Calculated properties

[PBEsol on r2SCAN+rVV10 geometries] freestanding (010)-oriented monoclinic Hf0.5Zr0.5O2 (P21/c) thin film with a thickness of 6 cation layers, Hf/Zr alternating plane by plane, after adsorption of 2 H2O per side per 27 Å² cell (remark: not checked against measurements): energy relative to the bulk monoclinic (P21/c) phase and free H2O at 0 K = -64.0 meV per cation
[PBEsol on r2SCAN+rVV10 geometries] freestanding ZrO2 membrane with (100) faces and 4 cation layers, derived from the polar oIII polymorph (Pca2_1), c-axis polarization, 2 H2O added to each side of the slab, in-plane cell area 26 Å² (remark: not checked against measurements): energy relative to the bulk monoclinic (P21/c) phase and free H2O at 0 K = -24.4 meV per cation, energy of the crystal that it was cut from relative to the bulk monoclinic (P21/c) phase = 52.3 meV per cation
[LDA on r2SCAN+rVV10 geometries] freestanding HfO2 membrane with (010) faces and 6 cation layers, derived from the polar oIII polymorph (Pca2_1), c-axis polarization, 4 H2O added to each side of the slab, in-plane cell area 26 Å² (remark: not checked against measurements): energy relative to the bulk monoclinic (P21/c) phase and free H2O at 0 K = -459.8 meV per cation, energy of the crystal that it was cut from relative to the bulk monoclinic (P21/c) phase = 48.6 meV per cation